PET-MAD-S 1.6 (machine-learned potential) gives AlB2-type TaB2 [P6/mmm] (+1.2% biaxial strain in the (10-10) plane) an energy relative to the unstrained cell of 4.182 meV/atom and a mean in-plane stress, positive in tension of 6.127 GPa.

DFT (r2SCAN) predicts that RbK2InCl4 [No. 10] (+0.75% biaxial strain in the (001) plane) has an energy relative to the unstrained cell of 0.255 meV/atom and a mean in-plane stress, positive in tension of 0.161 GPa.

PET-OMat-S (machine-learned potential) gives ScCo4Zn [No. 216] (+1.5% uniaxial strain along [111]) an energy relative to the unstrained cell of 1.331 meV/atom and a uniaxial stress, positive in tension of 2.207 GPa.

rVV10 gives alpha-Bi2SeO5 [No. 39] (+1.6% biaxial strain in the (100) plane) an energy relative to the unstrained cell of 2.715 meV/atom and a mean in-plane stress, positive in tension of 1.608 GPa.

BEEF-vdW predicts that Sr2Sb2O2S3 [No. 12] (+2.4% biaxial strain in the (001) plane, other dimensions held) has an energy relative to the unstrained cell of 8.259 meV/atom and a mean in-plane stress, positive in tension of 2.359 GPa.

PET-MAD-S 1.6 (machine-learned potential) predicts that Sc2InN3 [No. 139] (+2.25% biaxial strain in the (001) plane, other dimensions held) has an energy relative to the unstrained cell of 15.42 meV/atom and a mean in-plane stress, positive in tension of 8.763 GPa.

DFT (r2SCAN) predicts that AlBPSb [No. 156] (+1% biaxial strain in the (0001) plane) has an energy relative to the unstrained cell of 2.706 meV/atom and a mean in-plane stress, positive in tension of 2.213 GPa.

DFT (r2SCAN) gives MgZn2O3 [No. 119] (+1% biaxial strain in the (001) plane) an energy relative to the unstrained cell of 0.664 meV/atom and a mean in-plane stress, positive in tension of 1.008 GPa.